Relaxed structures from a DFT study of vanadium on Sn's site in free-standing monolayer 1T-SnS2

They can include metastable forms and reference structures, such as a clean host or a free molecule. Learned potentials proposed many of the starting structures, and made any amorphous part.

A slab (S72Sn35V, charge -1, net moment 2 μB), relaxed in HSE06:
108
Lattice="21.9573 0 0 -10.9787 19.0156 0 0 0 19" pbc="T T F"
S -0.001 4.234 8.04
S 7.316 4.224 8.049
S 10.979 4.224 8.047
S 14.642 4.224 8.05
S 9.147 7.397 8.049
S 12.81 7.397 8.049
S -7.312 16.899 8.042
S 7.313 16.899 8.043
S 1.774 1.024 8.091
S 20.183 1.024 8.093
S 5.48 1.051 8.055
S 9.146 1.052 8.051
S 12.811 1.052 8.051
S 16.477 1.051 8.055
S 3.651 4.22 8.053
S 18.307 4.22 8.055
S -1.827 7.399 8.051
S 1.827 7.399 8.051
S 5.485 7.395 8.051
S 16.472 7.395 8.051
S -3.657 10.566 8.053
S 0 10.566 8.056
S 3.657 10.566 8.054
S 7.318 10.569 8.054
S 10.979 10.569 8.053
S 14.64 10.568 8.052
S -5.485 13.734 8.051
S -1.828 13.732 8.055
S 1.828 13.733 8.055
S 5.486 13.734 8.053
S 9.149 13.744 8.058
S 12.808 13.744 8.056
S -3.658 16.9 8.051
S 0 16.9 8.053
S 3.659 16.899 8.052
S 10.978 16.967 8.094
V 0 0 9.498
Sn 3.6 0 9.5
Sn 7.299 0 9.501
Sn 10.979 0 9.5
Sn 14.659 0 9.5
Sn 18.358 0 9.501
Sn -1.8 3.117 9.5
Sn 1.799 3.118 9.497
Sn 5.47 3.159 9.497
Sn 9.143 3.166 9.494
Sn 12.815 3.166 9.495
Sn 16.487 3.158 9.498
Sn -3.649 6.321 9.499
Sn 0 6.317 9.501
Sn 3.649 6.321 9.498
Sn 7.313 6.335 9.496
Sn 10.979 6.339 9.494
Sn 14.644 6.335 9.497
Sn -5.489 9.508 9.499
Sn -1.83 9.501 9.504
Sn 1.829 9.501 9.504
Sn 5.489 9.508 9.5
Sn 9.149 9.515 9.499
Sn 12.808 9.515 9.499
Sn -7.329 12.695 9.5
Sn -3.665 12.681 9.503
Sn 0 12.677 9.506
Sn 3.665 12.681 9.503
Sn 7.329 12.695 9.503
Sn 10.979 12.699 9.501
Sn -1.836 15.85 9.502
Sn 1.836 15.85 9.503
Sn -9.178 15.898 9.5
Sn -5.508 15.857 9.501
Sn 5.508 15.857 9.502
Sn 9.179 15.898 9.503
S 0 2.048 10.906
S 7.321 2.117 10.947
S 10.978 2.116 10.945
S 14.636 2.117 10.948
S -1.829 5.272 10.945
S 1.83 5.272 10.943
S 5.493 5.282 10.947
S 9.15 5.283 10.944
S 12.807 5.282 10.944
S 16.464 5.282 10.948
S -3.662 8.447 10.948
S 3.662 8.447 10.948
S 7.321 8.45 10.947
S 10.979 8.449 10.946
S 14.636 8.45 10.947
S -5.494 11.621 10.948
S 5.493 11.621 10.949
S 12.807 11.618 10.95
S -7.327 14.796 10.945
S -3.663 14.792 10.949
S 3.663 14.792 10.95
S 7.327 14.796 10.948
S -9.205 17.992 10.906
S -5.499 17.964 10.945
S -1.832 17.963 10.948
S 1.832 17.963 10.948
S 5.498 17.964 10.946
S 9.206 17.992 10.908
S 3.666 2.117 10.956
S 18.291 2.117 10.958
S 0 8.447 10.95
S -1.832 11.62 10.952
S 1.832 11.62 10.952
S 9.151 11.617 10.951
S 0 14.793 10.951
S 10.979 14.782 10.96

A slab (S72Sn35V, charge -2, net moment 3 μB), relaxed in r2SCAN+rVV10:
108
Lattice="21.931 0 0 -10.9655 18.9928 0 0 0 19" pbc="T T F"
S 5.485 1.055 8.042
S 9.137 1.053 8.04
S 12.793 1.053 8.04
S 16.445 1.055 8.041
S -0.001 4.246 8.008
S 3.656 4.222 8.042
S 7.308 4.22 8.048
S 10.965 4.22 8.046
S 14.622 4.22 8.047
S 18.274 4.223 8.042
S -1.829 7.393 8.028
S 1.828 7.393 8.028
S 5.48 7.386 8.04
S 9.137 7.386 8.047
S 12.793 7.386 8.047
S 16.45 7.387 8.041
S -3.654 10.552 8.031
S 0 10.555 8.027
S 3.653 10.552 8.03
S 7.308 10.553 8.04
S 10.965 10.553 8.047
S 14.622 10.553 8.04
S -5.477 13.713 8.028
S -1.825 13.715 8.027
S 1.825 13.715 8.027
S 5.476 13.712 8.027
S 9.136 13.715 8.041
S 12.794 13.714 8.042
S -7.289 16.87 8.008
S -3.649 16.879 8.028
S 0 16.88 8.03
S 3.648 16.879 8.027
S 7.288 16.87 8.007
S 1.767 1.021 8.074
S 20.163 1.021 8.075
S 10.965 16.952 8.074
V 0 0 9.501
Sn 3.575 0 9.5
Sn 7.283 0 9.5
Sn 10.965 0 9.499
Sn 14.648 0 9.499
Sn 18.354 0 9.5
Sn -1.789 3.097 9.501
Sn 1.787 3.097 9.501
Sn 5.453 3.149 9.511
Sn 16.476 3.149 9.51
Sn 9.128 3.161 9.508
Sn 12.802 3.16 9.507
Sn -3.642 6.307 9.5
Sn 0 6.298 9.489
Sn 3.641 6.307 9.5
Sn 7.301 6.325 9.508
Sn 10.965 6.331 9.511
Sn 14.629 6.325 9.508
Sn -5.483 9.496 9.5
Sn -1.828 9.486 9.492
Sn 1.827 9.486 9.492
Sn 5.482 9.496 9.5
Sn 9.138 9.506 9.508
Sn 12.792 9.507 9.508
Sn -7.324 12.685 9.5
Sn -3.664 12.667 9.492
Sn 0 12.662 9.489
Sn 3.664 12.667 9.492
Sn 7.324 12.685 9.499
Sn 10.965 12.695 9.51
Sn -5.512 15.844 9.489
Sn -1.837 15.832 9.492
Sn 1.836 15.832 9.492
Sn 5.511 15.844 9.489
Sn -9.178 15.895 9.5
Sn 9.177 15.896 9.499
S 0 2.042 10.927
S -9.197 17.972 10.926
S 9.196 17.971 10.926
S 3.677 2.123 10.992
S 7.317 2.113 10.972
S 10.965 2.112 10.969
S 14.614 2.113 10.971
S 18.253 2.123 10.992
S -1.829 5.278 10.958
S 1.829 5.278 10.958
S 5.488 5.28 10.972
S 9.14 5.277 10.973
S 12.79 5.277 10.973
S 16.442 5.28 10.972
S -3.657 8.439 10.96
S 0 8.439 10.952
S 3.657 8.439 10.959
S 7.312 8.44 10.969
S 10.965 8.438 10.973
S 14.618 8.44 10.969
S -5.486 11.606 10.96
S -1.828 11.606 10.953
S 1.828 11.606 10.953
S 5.485 11.606 10.959
S 9.137 11.599 10.972
S 12.793 11.599 10.972
S 10.965 14.747 10.992
S -7.309 14.769 10.958
S -3.658 14.773 10.952
S 0 14.773 10.953
S 3.657 14.773 10.952
S 7.308 14.77 10.957
S -5.48 17.937 10.958
S -1.829 17.94 10.959
S 1.828 17.94 10.959
S 5.48 17.938 10.957

A slab (S72Sn35V, charge -2, net moment 3 μB), relaxed in HSE06:
108
Lattice="21.9573 0 0 -10.9787 19.0156 0 0 0 19" pbc="T T F"
S -0.001 4.25 8.022
S -1.831 7.403 8.039
S 1.831 7.404 8.039
S -3.659 10.565 8.041
S 0 10.567 8.037
S 3.659 10.565 8.043
S -5.483 13.728 8.038
S -1.827 13.732 8.036
S 1.827 13.732 8.038
S 5.483 13.728 8.042
S -7.299 16.89 8.02
S -3.652 16.9 8.038
S 0.001 16.901 8.042
S 3.652 16.9 8.042
S 7.298 16.891 8.025
S 1.804 1.043 8.072
S 20.154 1.04 8.078
S 5.493 1.056 8.058
S 9.151 1.056 8.054
S 12.808 1.055 8.056
S 16.465 1.056 8.063
S 3.661 4.23 8.058
S 7.319 4.226 8.062
S 10.979 4.226 8.062
S 14.64 4.225 8.065
S 18.296 4.228 8.061
S 5.49 7.397 8.054
S 9.149 7.396 8.062
S 12.809 7.395 8.063
S 16.468 7.396 8.055
S 7.318 10.565 8.056
S 10.979 10.566 8.065
S 14.639 10.564 8.055
S 9.146 13.731 8.062
S 12.81 13.731 8.06
S 10.977 16.934 8.076
V -0.001 0.001 9.502
Sn 3.575 0.001 9.497
Sn 7.292 0 9.497
Sn 10.979 0 9.498
Sn 14.666 0 9.501
Sn 18.383 -0.001 9.503
Sn -1.787 3.095 9.501
Sn 1.788 3.097 9.499
Sn 5.459 3.152 9.509
Sn 9.14 3.165 9.507
Sn 12.818 3.165 9.508
Sn 16.499 3.151 9.514
Sn -3.646 6.315 9.498
Sn 0 6.304 9.486
Sn 3.646 6.315 9.497
Sn 7.311 6.333 9.507
Sn 10.979 6.339 9.51
Sn 14.647 6.333 9.508
Sn -5.489 9.508 9.497
Sn -1.829 9.497 9.487
Sn 1.829 9.498 9.487
Sn 5.489 9.508 9.498
Sn 9.15 9.518 9.508
Sn 12.808 9.518 9.509
Sn -7.333 12.701 9.497
Sn -3.668 12.683 9.486
Sn 0 12.677 9.484
Sn 3.668 12.683 9.489
Sn 7.332 12.7 9.501
Sn 10.979 12.712 9.512
Sn -9.191 15.921 9.499
Sn -5.52 15.864 9.485
Sn -1.839 15.851 9.486
Sn 1.839 15.851 9.49
Sn 5.519 15.864 9.489
Sn 9.191 15.919 9.503
S 0.001 2.083 10.925
S -1.832 5.287 10.939
S 1.833 5.286 10.937
S -3.661 8.453 10.94
S 0 8.45 10.932
S 3.661 8.452 10.94
S -5.489 11.619 10.94
S -1.83 11.62 10.932
S 1.829 11.62 10.933
S 5.489 11.618 10.942
S -7.317 14.786 10.937
S -3.66 14.79 10.931
S -0.001 14.79 10.933
S 3.659 14.789 10.934
S 7.316 14.785 10.941
S -9.174 17.976 10.924
S -5.485 17.96 10.936
S -1.829 17.96 10.94
S 1.827 17.96 10.942
S 5.484 17.959 10.941
S 9.173 17.973 10.929
S 3.682 2.126 10.975
S 7.327 2.116 10.955
S 10.978 2.114 10.953
S 14.629 2.116 10.959
S 18.277 2.126 10.98
S 5.496 5.288 10.955
S 9.151 5.284 10.957
S 12.805 5.284 10.959
S 16.461 5.289 10.958
S 10.978 8.448 10.959
S 7.32 8.451 10.953
S 14.638 8.451 10.954
S 9.148 11.611 10.958
S 12.811 11.612 10.957
S 10.98 14.765 10.978

A slab (S72Sn35V, charge -2, net moment 1 μB), relaxed in HSE06:
108
Lattice="21.9573 0 0 -10.9787 19.0156 0 0 0 19" pbc="T T F"
S 5.491 1.053 8.045
S 9.139 1.057 8.044
S 12.824 1.053 8.048
S 0.004 4.223 8.04
S 3.648 4.22 8.05
S 7.32 4.215 8.043
S 10.978 4.225 8.046
S -1.834 7.398 8.046
S 1.835 7.396 8.044
S 5.477 7.398 8.045
S 9.158 7.396 8.043
S 12.802 7.399 8.045
S 16.483 7.393 8.048
S -3.654 10.554 8.042
S -0.001 10.565 8.044
S 3.662 10.556 8.043
S 7.316 10.57 8.046
S 10.982 10.56 8.044
S 14.637 10.568 8.045
S -5.495 13.737 8.04
S -1.818 13.733 8.04
S 1.822 13.737 8.044
S 5.496 13.736 8.046
S 12.816 13.744 8.047
S -7.308 16.888 8.032
S -3.66 16.901 8.04
S 0.006 16.891 8.042
S 3.658 16.901 8.048
S 7.315 16.889 8.041
S 1.764 1.025 8.092
S 20.193 1.021 8.098
S 16.469 1.055 8.057
S 14.647 4.213 8.05
S 18.305 4.219 8.057
S 9.142 13.748 8.051
S 10.975 16.97 8.09
V 0 0 9.501
Sn 3.6 -0.001 9.496
Sn 7.299 0 9.492
Sn 10.979 0 9.495
Sn 14.658 0 9.502
Sn 18.358 0 9.507
Sn -1.799 3.115 9.505
Sn 1.799 3.116 9.5
Sn 5.471 3.158 9.493
Sn 9.143 3.166 9.493
Sn 12.815 3.165 9.498
Sn 16.487 3.158 9.504
Sn -3.649 6.32 9.501
Sn 0 6.315 9.5
Sn 3.65 6.32 9.495
Sn 7.314 6.335 9.492
Sn 10.979 6.338 9.494
Sn 14.644 6.334 9.497
Sn -5.489 9.507 9.495
Sn -1.829 9.5 9.495
Sn 1.83 9.5 9.495
Sn 5.49 9.507 9.494
Sn 9.149 9.515 9.493
Sn 12.808 9.515 9.494
Sn -7.329 12.695 9.493
Sn -3.666 12.681 9.492
Sn 0 12.677 9.493
Sn 3.666 12.681 9.496
Sn 7.33 12.695 9.498
Sn 10.979 12.7 9.495
Sn 1.836 15.85 9.496
Sn -9.178 15.9 9.496
Sn -5.508 15.858 9.493
Sn -1.836 15.85 9.491
Sn 5.508 15.858 9.502
Sn 9.179 15.9 9.5
S 0.004 2.045 10.912
S 7.322 2.115 10.945
S 10.973 2.125 10.948
S -1.837 5.274 10.949
S 1.837 5.269 10.945
S 5.484 5.281 10.946
S 9.157 5.279 10.944
S 12.796 5.283 10.948
S -3.659 8.448 10.945
S 3.663 8.446 10.944
S 10.98 8.449 10.944
S -0.003 8.457 10.946
S 7.317 8.459 10.945
S 14.632 8.461 10.947
S -5.503 11.621 10.943
S -1.823 11.617 10.943
S 1.821 11.619 10.945
S 5.501 11.616 10.945
S 9.143 11.617 10.948
S 12.813 11.615 10.946
S -7.324 14.794 10.94
S -3.666 14.801 10.942
S 0.001 14.79 10.943
S 3.658 14.799 10.948
S 7.33 14.793 10.947
S -9.214 17.993 10.905
S -5.487 17.96 10.941
S -1.843 17.962 10.943
S 1.839 17.958 10.948
S 9.216 17.989 10.911
S 3.665 2.128 10.958
S 14.637 2.115 10.954
S 18.285 2.128 10.968
S 16.472 5.279 10.953
S 10.975 14.789 10.959
S 5.486 17.962 10.952

A slab (S72Sn35V, charge +2, net moment 1 μB), relaxed in HSE06:
108
Lattice="21.9573 0 0 -10.9787 19.0156 0 0 0 19" pbc="T T F"
S 3.718 4.277 7.902
S 18.18 4.296 7.88
S 12.816 13.595 7.851
S 1.782 1.048 8.031
S 9.157 1.049 8.014
S 5.501 1.057 7.98
S 12.818 1.051 8.027
S 16.497 1.052 8.028
S 7.363 4.246 7.953
S 10.991 4.227 7.992
S 14.618 4.226 7.995
S -1.828 7.382 8.042
S 1.812 7.382 8.029
S 5.494 7.425 7.983
S 9.158 7.407 7.979
S 12.807 7.396 7.987
S 16.456 7.417 8.005
S 10.966 10.549 7.972
S 14.652 10.547 7.999
S 3.642 10.568 8.037
S 7.318 10.587 8.004
S 5.479 13.741 8.038
S 9.153 13.79 8.017
S 3.657 16.902 8.04
S 7.334 16.895 8.022
S -0.002 4.144 8.06
S -3.66 10.569 8.058
S -0.01 10.561 8.062
S -1.842 13.739 8.07
S 1.815 13.733 8.059
S -5.497 13.755 8.051
S -3.681 16.904 8.056
S -0.011 16.897 8.052
S -7.36 16.964 8.074
S 11.125 17.065 8.072
S 20.262 1.065 8.165
Sn 19.918 3.302 9.241
Sn 12.84 15.609 9.194
Sn 1.994 3.187 9.313
V 10.956 18.928 9.313
Sn 5.571 3.211 9.385
Sn 9.175 3.177 9.442
Sn 16.407 3.17 9.445
Sn 10.978 6.341 9.443
Sn 14.619 6.345 9.45
Sn 3.685 6.361 9.432
Sn 7.338 6.363 9.424
Sn 9.141 9.503 9.443
Sn 12.802 9.495 9.439
Sn -7.291 12.626 9.448
Sn 10.949 12.632 9.408
Sn 7.33 0.016 9.474
Sn 10.979 0.001 9.483
Sn 3.678 0.113 9.457
Sn 12.797 3.17 9.463
Sn 0.008 6.344 9.496
Sn 18.261 6.389 9.455
Sn -1.828 9.516 9.51
Sn 1.826 9.512 9.5
Sn 5.485 9.515 9.461
Sn 16.464 9.508 9.485
Sn -3.655 12.682 9.515
Sn -0.005 12.681 9.523
Sn 3.644 12.675 9.501
Sn 7.294 12.667 9.471
Sn 1.817 15.845 9.507
Sn 5.463 15.842 9.489
Sn 9.064 15.827 9.54
Sn -5.479 15.864 9.521
Sn -1.832 15.851 9.519
Sn 3.65 19.009 9.484
Sn 7.316 18.999 9.494
S 11.059 14.858 10.805
S 9.231 17.974 10.803
S 7.329 2.141 10.89
S 10.982 2.123 10.92
S 14.648 2.117 10.926
S 3.745 2.232 10.873
S 18.365 2.165 10.863
S -1.835 5.204 10.872
S 1.825 5.178 10.87
S 5.508 5.298 10.862
S 9.148 5.293 10.887
S 12.808 5.289 10.904
S 16.475 5.276 10.888
S -3.664 8.44 10.947
S 3.655 8.424 10.921
S 7.324 8.461 10.898
S 10.978 8.463 10.893
S 14.626 8.454 10.911
S -5.507 11.625 10.947
S 5.486 11.608 10.933
S 9.159 11.641 10.899
S 12.794 11.645 10.869
S -7.408 14.825 10.867
S -5.555 18.005 10.93
S -1.851 17.976 10.945
S 1.827 17.966 10.944
S 5.5 17.965 10.939
S -0.001 8.425 10.956
S -1.838 11.617 10.971
S 1.826 11.611 10.962
S -3.685 14.8 10.972
S -0.01 14.795 10.97
S 3.656 14.792 10.952
S 7.294 14.764 10.962
S 0.524 1.247 11.149
S -9.391 18.534 11.068

A slab (S72Sn35V, charge +1), relaxed in HSE06:
108
Lattice="21.9573 0 0 -10.9787 19.0156 0 0 0 19" pbc="T T F"
S 1.716 0.997 7.993
S 20.241 0.997 7.993
S 7.305 4.216 8.036
S 10.979 4.221 8.033
S 14.653 4.216 8.036
S 9.145 7.399 8.035
S 12.812 7.399 8.035
S 10.979 10.586 8.043
S 10.979 17.06 7.994
S 5.44 1.028 8.067
S 9.137 1.048 8.051
S 12.821 1.048 8.051
S 16.517 1.028 8.067
S 0 4.231 8.06
S 3.614 4.195 8.065
S 18.343 4.195 8.065
S -1.825 7.389 8.072
S 1.825 7.389 8.072
S 5.478 7.388 8.052
S 16.48 7.388 8.052
S -3.658 10.566 8.069
S 0 10.562 8.074
S 3.658 10.566 8.069
S 7.32 10.581 8.056
S 14.637 10.581 8.056
S -5.494 13.741 8.081
S -1.832 13.734 8.076
S 1.832 13.734 8.076
S 5.494 13.741 8.081
S 9.153 13.798 8.084
S 12.804 13.798 8.084
S -7.321 16.897 8.076
S -3.667 16.9 8.075
S 0 16.899 8.067
S 3.667 16.9 8.075
S 7.321 16.897 8.075
V -10.979 19.012 8.953
Sn 10.979 0 9.506
Sn -1.788 3.192 9.55
Sn 1.788 3.192 9.55
Sn 5.478 3.163 9.484
Sn 9.146 3.169 9.485
Sn 12.811 3.169 9.485
Sn 16.479 3.163 9.484
Sn -3.655 6.336 9.513
Sn 3.656 6.336 9.513
Sn 7.317 6.335 9.486
Sn 10.979 6.338 9.478
Sn 14.64 6.335 9.486
Sn 0 6.357 9.531
Sn -5.488 9.505 9.509
Sn -1.831 9.51 9.524
Sn 1.831 9.51 9.524
Sn 5.488 9.505 9.508
Sn 9.15 9.509 9.49
Sn 12.807 9.509 9.49
Sn -7.315 12.676 9.523
Sn -3.654 12.672 9.528
Sn 0 12.675 9.525
Sn 3.654 12.672 9.528
Sn 7.315 12.676 9.523
Sn 10.979 12.689 9.496
Sn -5.466 15.836 9.539
Sn -1.824 15.844 9.526
Sn 1.824 15.844 9.526
Sn 5.466 15.836 9.539
Sn -3.66 19.013 9.515
Sn 3.66 19.013 9.514
Sn -9.091 15.861 9.586
Sn 9.091 15.861 9.586
Sn -7.313 18.968 9.558
Sn 7.313 18.969 9.558
S 0 1.882 10.746
S -9.351 18.076 10.747
S 9.351 18.076 10.747
S 3.612 2.085 10.931
S 7.301 2.113 10.942
S 10.979 2.117 10.94
S 14.657 2.113 10.942
S 18.345 2.085 10.931
S 5.48 5.265 10.943
S 9.146 5.28 10.932
S 12.811 5.28 10.932
S 16.477 5.265 10.942
S 7.322 8.448 10.943
S 14.635 8.448 10.943
S 10.979 8.454 10.935
S 10.979 14.848 10.944
S -1.817 5.278 10.986
S 1.817 5.278 10.986
S -3.661 8.443 10.965
S 3.662 8.443 10.965
S 0 8.454 10.979
S -5.493 11.618 10.97
S -1.829 11.618 10.978
S 1.829 11.618 10.978
S 5.493 11.618 10.97
S 9.158 11.636 10.951
S 12.8 11.636 10.951
S -7.303 14.797 11.007
S -3.651 14.786 10.984
S 0 14.789 10.977
S 3.651 14.786 10.984
S 7.303 14.797 11.007
S -5.496 17.948 10.993
S 5.496 17.948 10.993
S -1.833 17.964 10.965
S 1.833 17.964 10.965

A slab (S72Sn35V, charge +1, net moment 2 μB), relaxed in HSE06:
108
Lattice="21.9573 0 0 -10.9787 19.0156 0 0 0 19" pbc="T T F"
S 18.18 4.305 7.871
S 12.828 13.576 7.871
S 7.302 16.882 7.948
S 9.164 1.04 8.033
S 12.814 1.043 8.023
S 16.478 1.05 7.995
S 1.854 1.06 8.035
S 5.527 1.055 8.02
S 20.211 1.071 8.045
S 3.687 4.243 8.021
S 7.365 4.241 7.997
S 10.994 4.22 8.014
S 14.62 4.223 8
S 5.491 7.4 8.033
S 9.161 7.395 8.014
S 12.813 7.387 8.012
S 16.465 7.41 8.024
S 10.976 10.533 8
S 14.659 10.537 8.023
S 7.319 10.559 8.023
S 5.474 13.712 8.014
S 9.157 13.729 7.994
S 3.643 16.884 8.014
S 11.042 16.952 8.046
S 0.042 4.132 8.11
S -1.812 7.37 8.068
S 1.821 7.361 8.079
S -0.003 10.543 8.083
S 3.644 10.543 8.056
S -3.653 10.557 8.078
S -5.493 13.746 8.068
S -1.84 13.725 8.083
S 1.812 13.712 8.058
S -3.684 16.896 8.079
S -0.017 16.884 8.056
S -7.371 16.97 8.112
Sn 19.93 3.256 9.19
Sn 12.794 15.616 9.192
V 10.955 18.99 9.287
Sn 5.575 3.208 9.44
Sn 16.423 3.151 9.434
Sn 10.95 12.631 9.433
Sn 5.492 15.837 9.442
Sn 9.139 15.867 9.423
Sn 7.343 18.982 9.423
Sn 7.332 0.011 9.502
Sn 3.68 0.13 9.493
Sn 1.961 3.105 9.493
Sn 9.184 3.165 9.469
Sn 12.81 3.156 9.47
Sn 0.017 6.308 9.538
Sn 3.685 6.328 9.502
Sn 10.986 6.332 9.471
Sn 14.631 6.332 9.465
Sn 7.343 6.355 9.469
Sn 18.276 6.366 9.469
Sn -1.821 9.497 9.53
Sn 1.833 9.491 9.529
Sn 5.492 9.504 9.488
Sn 9.147 9.499 9.47
Sn 12.809 9.489 9.465
Sn 16.469 9.498 9.505
Sn 14.66 12.628 9.468
Sn -3.655 12.674 9.53
Sn 0.001 12.667 9.533
Sn 3.657 12.666 9.496
Sn 7.311 12.675 9.458
Sn -1.833 15.841 9.528
Sn 1.828 15.833 9.496
Sn -5.498 15.86 9.538
Sn 0.008 19.004 9.488
Sn 3.663 18.994 9.458
S 18.364 2.148 10.823
S 11.051 14.812 10.823
S 9.205 17.981 10.761
S 7.368 2.131 10.925
S 11.003 2.108 10.931
S 14.658 2.1 10.915
S -1.844 5.165 10.871
S 5.539 5.299 10.925
S 9.167 5.282 10.919
S 12.821 5.274 10.919
S 16.478 5.257 10.892
S 10.987 8.45 10.919
S 14.635 8.438 10.931
S 7.337 8.458 10.931
S 5.499 11.614 10.933
S 9.157 11.628 10.914
S 12.801 11.625 10.892
S -7.418 14.82 10.872
S 3.676 14.789 10.927
S 7.336 14.788 10.889
S 1.838 17.954 10.933
S 5.506 17.958 10.889
S 3.845 2.209 10.965
S 1.834 5.193 10.956
S -3.66 8.425 10.963
S -0.001 8.414 10.984
S 3.666 8.425 10.959
S -5.503 11.617 10.962
S -1.833 11.608 10.983
S 1.836 11.607 10.97
S -3.683 14.791 10.983
S 0.001 14.786 10.97
S -5.554 17.991 10.956
S -1.84 17.962 10.958
S 0.522 1.472 11.129
S -9.431 18.714 11.126

A slab (S72Sn35V, net moment 1 μB), relaxed in HSE06:
108
Lattice="21.9573 0 0 -10.9787 19.0156 0 0 0 19" pbc="T T F"
S 16.493 1.045 8.04
S 20.215 0.994 8.039
S 9.143 1.05 8.049
S 12.816 1.05 8.046
S 7.313 4.222 8.04
S 10.98 4.222 8.037
S 14.646 4.223 8.034
S 5.481 7.392 8.049
S 9.147 7.397 8.036
S 12.813 7.397 8.036
S 16.479 7.391 8.049
S 7.318 10.573 8.045
S 10.98 10.572 8.034
S 14.641 10.575 8.049
S 9.152 13.76 8.04
S 7.314 16.9 8.037
S 10.969 17.009 8.039
S 1.75 1.01 8.091
S 5.466 1.044 8.054
S -0.009 4.217 8.056
S 3.638 4.212 8.053
S 18.331 4.204 8.055
S -1.824 7.392 8.064
S 1.823 7.389 8.062
S -3.656 10.566 8.063
S -0.001 10.563 8.067
S 3.655 10.564 8.059
S -5.489 13.74 8.065
S -1.831 13.733 8.068
S 1.829 13.733 8.065
S 5.487 13.738 8.056
S 12.807 13.772 8.055
S -7.331 16.899 8.057
S -3.668 16.9 8.063
S -0.002 16.899 8.06
S 3.662 16.898 8.056
V 10.932 18.99 9.293
Sn 7.304 0.001 9.504
Sn 10.978 0 9.5
Sn -1.789 3.147 9.526
Sn 1.804 3.136 9.509
Sn 5.478 3.162 9.487
Sn 9.146 3.168 9.488
Sn 12.814 3.167 9.484
Sn 16.483 3.162 9.475
Sn -3.65 6.326 9.504
Sn 0.001 6.332 9.519
Sn 3.653 6.324 9.504
Sn 7.317 6.337 9.488
Sn 10.98 6.339 9.481
Sn 14.643 6.336 9.485
Sn -5.489 9.508 9.502
Sn -1.83 9.505 9.517
Sn 1.83 9.504 9.514
Sn 5.49 9.507 9.5
Sn 9.151 9.513 9.484
Sn 12.809 9.513 9.486
Sn -7.325 12.691 9.504
Sn -3.662 12.678 9.517
Sn 0 12.677 9.518
Sn 3.661 12.676 9.511
Sn 7.325 12.69 9.495
Sn 10.981 12.693 9.475
Sn -5.495 15.85 9.52
Sn -1.833 15.848 9.515
Sn 1.83 15.847 9.512
Sn 5.491 15.847 9.511
Sn -9.149 15.892 9.525
Sn 9.155 15.884 9.487
Sn -7.36 19.009 9.511
Sn 3.673 19.014 9.496
Sn 7.354 19 9.489
S 9.277 18.033 10.839
S 0.005 1.949 10.851
S 3.651 2.108 10.946
S 7.314 2.117 10.943
S 10.983 2.117 10.94
S 14.654 2.114 10.934
S 18.325 2.095 10.927
S 5.491 5.275 10.943
S 9.151 5.283 10.935
S 12.812 5.281 10.932
S 16.472 5.269 10.938
S 14.635 8.449 10.94
S 7.325 8.453 10.939
S 10.98 8.454 10.932
S 9.158 11.633 10.934
S 12.799 11.63 10.938
S 7.335 14.807 10.946
S 10.977 14.821 10.927
S -9.289 18.045 10.851
S 5.512 17.964 10.947
S -1.822 5.268 10.966
S 1.822 5.26 10.957
S -3.662 8.443 10.956
S 0.001 8.448 10.966
S 3.662 8.443 10.953
S -5.498 11.622 10.956
S -1.831 11.619 10.966
S 1.833 11.619 10.963
S 5.499 11.623 10.95
S -7.328 14.803 10.966
S -3.661 14.792 10.966
S 0.001 14.793 10.964
S 3.663 14.791 10.961
S -5.512 17.962 10.958
S -1.835 17.965 10.954
S 1.837 17.965 10.95
